Computed values

* pre-reaction complex of the gas-phase ligand exchange AlH(CH3)2 + AlCl3 → AlH(CH3)Cl + Al(CH3)Cl2, S = 0: ωB97M-V//ωB97X-D3(BJ) (remark: not checked against measurements) ΔH_298 with respect to the isolated reactants -144.9 kJ mol⁻¹